Computed values

Ge2O3, neutral Ge vacancy defect (Vac_{Ge}) (3-fold site) in a sheet, 30-atom cell, Ge-rich; PBEsol; formation energy 3.1 eV
Ca2NH(11-20) surface (space group R-3m, no. 166), 10.6 Å film; r2SCAN; surface energy 1.3 J/m2
Rh3Cu3Ni2 (space group Amm2, no. 38); LDA (remark: doubtful: it includes the strain energy of another functional's geometry); energy of mixing from Rh3Ni5 and Rh3Cu5 in the Cmmm structure 32.98 meV/atom
YNb2Pd9 (space group P4/mmm, no. 123); PBEsol; density of states within about 0.4 eV of the Fermi level 0.899 states/eV per atom
Al2NP (space group R3m, no. 160), Si substituting for N (Si_{N}), 1 in 7; rev-vdW-DF2; theoretical gap between filled and empty levels 0.000 eV
MgNb2Ir3(110) surface (space group P4/mmm, no. 123), 4.1 Å film; PBEsol; theoretical band gap 0.0 eV
Ti7VSi8 (space group Pmmm, no. 47); optB86b-vdW (remark: doubtful: it includes the strain energy of another functional's geometry); formation energy -0.5 eV/atom
CaCuAs(110) surface (space group I4_1md, no. 109), 7.2 Å film; r2SCAN; mean distance to the nearest neighbour 2.531 Å; distance between the film's outermost nuclei 6.135 Å; shortest distance between two atoms 2.273 Å